Crystal  Symmetry  System  Functional  Remark  Result
Ta  Im-3m  Zr on a lattice site (ZrTa)  r2SCAN + defect scattering theory  spin-orbit coupling would change it  residual resistivity in the dilute limit 1.03 μΩ cm per at.%
pseudomorphic In0.5Al0.5As on In0.5Ga0.5As(001)  -  interface 1  TASK  the alloy is an ordered stand-in; not checked against measurements  conduction band offset (CBM of In0.5Al0.5As less that of In0.5Ga0.5As) 0.80 eV
hydroxylated (-111) face of monoclinic-phase HfO2 bearing 2.3 terminal and 2.3 bridging OH groups per square nanometer  -  intact adsorbed SiH4, coverage 0.76 per nm²  r2SCAN on r2SCAN+rVV10 geometries  -  shift of the vacuum level by the adsorbate (relative to the adsorbate-free surface) 0.12 eV
CoAl  Pm-3m  freestanding 1.8 nm thick membrane with (110) surface orientation, made, 9 atomic layers, 300 K, current along [1-10]  RPBE on rescaled PBEsol geometries  not checked against measurements  ballistic conductance per width (Fermi level shifted by -0.2 eV) 10.8 G₀/nm; ballistic conductance per width (Fermi level shifted by -0.1 eV) 9.27 G₀/nm; ballistic conductance per width (Fermi level shifted by +0.1 eV) 9.60 G₀/nm; ballistic conductance per width (Fermi level shifted by +0.2 eV) 12.7 G₀/nm
alpha-quartz SiO2  P3221  interstitial N, charge 0, spin 1/2, about C1 symmetry, nucleus: O with 2 Si at 1.60 to 1.61 Å, 2.65 Å from the atom with the most spin  r2SCAN on HSE06 geometries  in a test radical the isotropic part was over 25% off the all-electron value  isotropic ¹⁷O hyperfine coupling a -7.55 MHz; axial ¹⁷O hyperfine coupling b (A∥ = a + 2b) -1.91 MHz
an isolated pair of neutral N and Ru atoms  -  lowest electronic state found, relative to the separate atoms  scalar-relativistic r2SCAN  not checked against measurements  interaction energy (0.15 Å apart) 10108.3 eV; interaction energy (0.2 Å apart) 5947.6 eV; interaction energy (0.25 Å apart) 3741.3 eV; interaction energy (0.3 Å apart) 2444.6 eV; interaction energy (0.35 Å apart) 1658.2 eV; interaction energy (0.4 Å apart) 1166.3 eV
Al7BN8  Cm  Sn dopant on an Al site (SnAl), an ordered alloy, on the 4b site with 4 N neighbours at a mean 1.90 Å  r2SCAN with HSE06 band edges  a charge may not be stable; this method missed its lab check on levels  zero phonon line (hole capture at charge 0) 3.86 eV; relaxation energy (hole capture at charge 0) 1.28 eV; mean phonon energy (hole capture at charge 0) 71 meV; lower bound on the Huang Rhys factor (hole capture at charge 0) 18.0; classical barrier to nonradiative capture (hole capture at charge 0) 1.31 eV; emission width at 300 K (hole capture at charge 0) 0.76 eV
vacant O site in amorphous InGaZnO4 (270 K/ps quench)  -  168-atom sample no. 8  HSE06  a learned potential made the glass; not checked against measurements; corrected for the glass's own relaxation  long-range migration barrier from the deepest site (charge +2) 1.27 eV
Sc vacancy on Al-terminated L12 Al3Sc(210)  -  ideal cut, lowest-energy termination  r²SCAN  not checked against measurements; its lowest form is Al vacancy plus Sc vacancy plus Al adatom; a lower form of the defect may exist; this ideal face wouldn't be stable in equilibrium  Vineyard attempt frequency (along [001]) 470 THz; magnitude of the saddle's imaginary frequency (along [001]) 1.9 THz
hydroxylated bixbyite In2O3(111) surface with 3.4 bridging OH/nm²  -  band of the Si-O stretch of O bonded to two In and Si (one mode per cell) at the reacting site after the step O-H* + SiMe3(NMe2) → O-SiMe3* + HNMe2, 1.8 nm² cell  rev-vdW-DF2  not checked against measurements; the product may have lower forms  infrared intensity (per cell, field normal to the surface) 180 km/mol
gas-phase dissociative electron attachment e⁻ + (SiMe2OMe)2O → (CH3)2SiOSi(CH3)2OCH3⁻ + OCH3  -  parent molecule: 1,3-dimethoxytetramethyldisiloxane  ωB97M-V//ωB97X-D3(BJ)  not checked against measurements  thermochemical threshold energy at 0 K 4.05 eV
4H-SiC  -  Mg-H pair (Mg_{Si}–H_{i}), 4H polytype, charge +1, spin 1, on the quasi-cubic site of Si, about Cs symmetry, nucleus: Si with 4 C at 1.85 to 1.88 Å, 1.85 Å from the atom with the most spin, mean of 2 alike  DD-PBE0 on HSE06 geometries  -  net spin on the atom (in its Voronoi cell) 0.000 electrons
bare Cu(111) slab  -  reaction SiH3(NiPr2) → SiH2(NiPr2)* + H* (SiH3(NiPr2) = (diisopropylamino)silane) at a full inhibitor layer of aniline (bound by aniline → C6H6N* + ½ H2; 5.4 per nm²), less one molecule per cell,, 1.48 nm² cell, gas at 10 Pa  transition-state theory on r2SCAN+rVV10  not checked against measurements; from a constrained structure, not a true saddle; with estimated vibrations  log10 of the prefactor of the reaction from the adsorbed state in s⁻¹ (250 °C) 12.4; log10 of the rate constant of the reaction from the adsorbed state in s⁻¹ (250 °C) -7.2
wurtzite InN  P63mc  S on N's site, with chemical potentials relative to the elements of -1.41 eV for S and -0.2 eV for N  r2SCAN with HSE06 band edges + a hydrogenic model with r2SCAN's band mass  an unsure finite-size correction; not converged with the cell's size; not checked against measurements  formation energy with Fermi level at valence band top (charge 0) -0.32 eV
Al  Fm-3m  substitutional Ir solute on the Al site at a coherent (111) twin boundary, relative to its site in the bulk  RPBE on rescaled r2SCAN geometries (VASP)  not checked against measurements  site energy (0.0 Å from the fault's middle, in hexagonal stacking) 0.008 eV; site energy (2.3 Å from the fault's middle, in cubic stacking) 0.172 eV; site energy (4.6 Å from the fault's middle, in cubic stacking) -0.027 eV
Cl-decorated bcc Mo Σ11(113)[1-10] symmetric tilt GB  -  interstitial, 3.04 solute atoms per nm²  PBEsol + Landauer transport  the same calculation in r2SCAN missed its lab check on pure metals' clean boundaries; the solute changed the boundary's structure; may not be converged  specific resistance added to the clean boundary's 0.367 fΩ m²; specific resistance 1.18 fΩ m²; mean electron reflection probability 59.8 %; Landauer conductance per area 0.5054 ×10¹⁵ S/m²
aluminum- and gadolinium-doped Pca2_1 Hf0.5Zr0.5O2 with the two dopants on 6.25% and 6.25% of the cation sites respectively and 3.12% of the O sites vacant for charge compensation  -  stress-free, one quasi-random Hf14Zr14Al2Gd2O62 cell, single domain, axis 1 the long one and 3 along the polarization as counted from fluorite  LDA  not checked against measurements  piezoelectric constant e31 0.85 C/m²; piezoelectric constant e32 -1.85 C/m²; piezoelectric constant e15 -0.37 C/m²; piezoelectric constant e24 1.50 C/m²
Al3Ti  I4/mmm  randomly distributed Ti vacancies, D022 structure, 3.1 per 100 lattice sites, or 12% of the Ti sites, atoms at rest, averaged over directions  LDA + Kubo-Greenwood on PBEsol geometries  not checked against measurements  residual resistivity 110 μΩ cm; residual resistivity per defect concentration 35 μΩ cm per % of sites
BN  F-43m  intrinsic stacking fault on (111), with 10×10²⁰ free holes per cm³  PBEsol on r2SCAN geometries  not checked against measurements  fault energy 172 mJ/m²
unmodified rhodium (111)  -  ordered monolayer of the thiol C4H10S (R-SH → RS* + ½ H2, R = butyl), 5.36 molecules per nm², 1 per cell  r2SCAN+rVV10 on rev-vdW-DF2 geometries  not checked against measurements  reaction energy per molecule (from the uncoated surface and the gas, negative if favourable) -2.26 eV; work function of the uncoated surface 5.25 eV
conversion of [MoO2(OH)2(H2O)] to [MoO3(OH)]⁻ in water by H⁺ dissociation coupled with H2O elimination  -  -  LC-ωPBE-D3(BJ)/SMD//B3LYP-D4 with no outer waters and a literature proton hydration energy  the same calculation in ωB97M-V/SMD missed its lab check; the method's mean absolute error on like measurements is 4.1 log units  pKa at 25 °C -0.4
LaOs2Si2  I4/mmm  (110) top surface, current along [1-11], single crystal with fully diffuse surfaces  r2SCAN + a Boltzmann size-effect model  not checked against measurements; its bulk resistivity comes from a calculation that missed its lab check  square-wire resistivity at 295 K (5 nm wide) 38.8 μΩ cm; square-wire resistivity at 295 K (10 nm wide) 26.7 μΩ cm; square-wire resistivity at 295 K (20 nm wide) 20.8 μΩ cm
gas-phase ion-pair production with cation rearrangement (e⁻ + CH2(SiCl3)2 → SiCl3CH2SiCl2⁺ + Cl⁻ + e⁻)  -  parent molecule: bis(trichlorosilyl)methane  B2GP-PLYP-D3(BJ)//ωB97X-D3(BJ)  not checked against measurements  thermochemical threshold energy at 0 K 7.88 eV
gas-phase reaction SiH3(NsBu2) + HF → SiH3F + HNsBu2  -  -  CCSD(T)//PBE0-D3(BJ)  not checked against measurements  reaction enthalpy at 298 K -85.0 kJ/mol
bare Si(111), with adatoms and rest atoms (2×2)  -  Cl atom (in Cl3Hf; bonded to Hf; one of 3 alike) of reacted HfCl4 (split into Cl3Hf (on Si) and Cl (on Si)), coverage 0.65 per nm²  r2SCAN+rVV10  the real surface's full reconstruction is left out; other products may be lower  bond length Cl-Hf 2.37 Å; height above the adsorbate-free surface's top heavy atom 1.5 Å
thermal ALD of CuAl2 on Al-terminated θ-CuAl2(001) from [Cu(Me-amd)]2, then AlCl3, then H2  -  doses: 10 Pa for 2 s then 100 Pa for 10 s then 100 Pa for 10 s, with 5 s purges, Me-amd: N,N'-dimethylacetamidinate  a mean-field microkinetic model on optB88-vdW//rev-vdW-DF2 (worse than guessing on published processes)  this model missed its lab check; growth from the precursor alone may be false; the precursor already loosens a ligand as it lands; the model has no sink for the precursor's carbon, so any that stays limits growth; saturation is unsure, as dense layers rebuild the surface; no growth of CuAl2; that may be false, as this functional puts deposition too far uphill; not yet steady  net Al growth per cycle (300 °C) 0.00 atoms/nm²; net Cu growth per cycle (300 °C) 0.00 atoms/nm²
gas-phase fragmentation of precursor ion V(SH)4⁺ to product ion V(SH)3⁺ and neutral SH  -  -  ωB97M-V//ωB97X-D3(BJ)  not checked against measurements; unsure, as CCSD(T) disagrees  dissociation energy at 0 K 2.38 eV
CdTe  F-43m  coherent twin boundary on (111), a rotation twin  r²SCAN  not checked against measurements  fault energy 4.6 mJ/m²; fault energy before relaxation 4.7 mJ/m²
P4mm PbTiO3(001) ferroelectric capacitor with SrO-terminated SrNbO3(001) top and bottom electrodes in short circuit  -  17 cation planes thick, ending in TiO2, cubic perovskite SrNbO3 strained to fit the film, abrupt single-domain model, at the interface that the polarization points toward  r2SCAN+rVV10  not checked against measurements  areal density of contacts from the film's Ti to the electrode's Sr 26.6 per nm²; shortest length of contacts from the film's Ti to the electrode's Sr 3.31 Å; mean length of contacts from the film's Ti to the electrode's Sr 3.31 Å; areal density of contacts from the film's Pb to the electrode's Sr 6.6 per nm²; shortest length of contacts from the film's Pb to the electrode's Sr 3.80 Å; mean length of contacts from the film's Pb to the electrode's Sr 3.80 Å
the aqueous equilibrium [Pb(NH3)(H2O)5]²⁺ ⇌ [Pb(NH3)(OH)(H2O)2]⁺ + 2 H2O + H⁺  -  -  ωB97M-V/SMD//B3LYP-D4 with 12 explicit outer waters  this method missed its lab check; the method's mean absolute error on like measurements is 1.6 log units  pKa at 25 °C 7.3; standard Gibbs energy of reaction at 25 °C 41.8 kJ/mol
aqueous cleavage of the Ga-O bond of Ga(OH)2(H2O)-OSi(OH)3 (a cluster model of a silicate of Ga) by water  -  3 further explicit waters, in pure water, hydrolysis  PBE0-D3(BJ)/SMD//B3LYP-D4  this method missed its lab check; includes the metal's uptake of water; the metal may hold too few waters; forms with a further bridge, which can be much lower, were left out  Gibbs energy of the reactant complex relative to the separated reactants (25 °C) -24.2 kJ/mol; Gibbs energy of the product complex relative to the separated reactants (25 °C) -6.3 kJ/mol
Si–N scission reaction between F⁻ and a water-solvated silicon nitride cluster (Si(NH2)2(OH)-NH2)  -  3 further explicit waters, etchant at 1 mol/L, associative path  LC-ωPBE-D3(BJ)/SMD//B3LYP-D4  this method missed its lab check; the change with temperature is unreliable; ωB97M-V's Si-N barriers are far below those from measured etch rates  log10 of the Eyring rate per bond in s⁻¹ (80 °C, 1 mol/L of etchant) 1.5